DFT results

r2SCAN on HSE06 geometries gives the tantalum-magnesium pair (TaHf–MgHf) in ferroelectric orthorhombic hafnium(IV) oxide (charge -2, spin 1/2, about C1 symmetry, nucleus: Mg with 6 O at 2.12 to 2.30 Å, part of the defect, 3.65 Å from the atom with the most spin) (remark: the electron may be partly the host's own; the isotropic part lacks core polarization) an isotropic ²⁵Mg hyperfine coupling a of -0.23 MHz and an axial ²⁵Mg hyperfine coupling b (A∥ = a + 2b) of -0.08 MHz.
r2SCAN+rVV10 gives the originally adsorbate-free (001) facet of anatase TiO2 after an uptake of 5.5 HF per nm² (in-plane supercell area: 1.28 nm2) (remark: a rebuilt layer, which a real surface needn't reach; the starting surface has a lower form) a mean Bader charge before the modification (surface Ti bonded to 1 F of the added atoms) of 2.29 e, a mean Bader charge after the modification (surface Ti bonded to 1 F of the added atoms) of 2.37 e, a mean length of the intact back bonds to O before the modification (surface Ti bonded to 1 F of the added atoms) of 1.944 Å and a mean length of the intact back bonds to O after the modification (surface Ti bonded to 1 F of the added atoms) of 1.933 Å.
r2SCAN ΔSCF on r2SCAN+rVV10 geometries predicts that a Zr atom (bonded to 4 N, and to Ni and Si of the surface) of intact adsorbed Zr(NEtMe)4 on bare Pnma-NiSi(010) (shortest cell edge along b) (adsorbate coverage of 0.44 per nm²) (remark: not checked against measurements; the thin slab distorts; the surface is metastable, as it has a lower form; partly dissociated, with a bond stretched by over 18%; less sure for a transition metal in a compound) has a core-level Zr 3d5/2 binding-energy shift (relative to Zr bonded to 4 N in gaseous Zr(NEtMe)4, after adding the adsorbate-free surface's work function) of 0.27 eV, an initial-state part of the Zr 3d5/2 shift (relative to Zr bonded to 4 N in gaseous Zr(NEtMe)4, after adding the adsorbate-free surface's work function) of 2.81 eV and a final-state (screening) part of the Zr 3d5/2 shift (relative to Zr bonded to 4 N in gaseous Zr(NEtMe)4, after adding the adsorbate-free surface's work function) of -2.54 eV.
DFT-HSE06 gives near-interfacial V_O in an amorphous Y2O3/SiO2 bilayer, both layers amorphous (distance to interface 1 = 3.0 Å, in a-SiO2, Si coordination number 2) (remark: one site in one model; a nearby site is lower; a lower state of another sort isn't counted; includes a wider rearrangement of the stack; not converged with the cell's size; this method missed its lab check; includes rebonding) a mass-weighted displacement ΔQ between the charge states (+2/0) of 21.1 amu^½ Å.